Simulation summary

Compound  Space group  System  Theory  Remark  Result
beta-Si3N4  -  nearest-neighbor Vac_N–H_i pair, q = +2, N site (3 × Si, 1.73 Å)  r²SCAN  such values missed their lab check  initial-state N 1s core-level shift (CLS, binding-energy scale) from pristine bulk for one atom in the shell 3.0 Å from the defect center, higher in value of the shell's 2 site classes 1.84 eV
wurtzite AlN  P63mc  Ga on Al's site next to a vacancy of N, charge -1  r²SCAN  such values missed their lab check  initial-state N 1s BE shift vs. the perfect crystal (avg. of 2 atoms, 2.5 Å from defect center) -0.51 eV; initial-state N 1s core-level binding energy shift relative to the pristine crystal for an atom 2.6 Å from the defect center -0.94 eV; initial-state N 1s core-level binding energy shift relative to the pristine crystal for an atom 3.1 Å from the defect center -0.37 eV; initial-state N 1s BE shift vs. the perfect crystal (avg. of 2 atoms, 3.2 Å from defect center) -0.23 eV; initial-state N 1s core-level binding energy shift relative to the pristine crystal for an atom 3.7 Å from the defect center -0.35 eV; initial-state N 1s BE shift vs. the perfect crystal (avg. of 2 atoms, 4.0 Å from defect center) -0.66 eV
GaN  -  point defect Sb_Ga, defect charge of 0  r²SCAN  such values missed their lab check  initial-state N 1s BE shift vs. the perfect crystal (avg. of 3 atoms, 2.1 Å from defect center) 0.35 eV; initial-state N 1s core-level binding energy shift relative to the pristine crystal for an atom 2.7 Å from the defect center -1.22 eV; initial-state N 1s BE shift vs. the perfect crystal (avg. of 3 atoms, 5.0 Å from defect center) -0.51 eV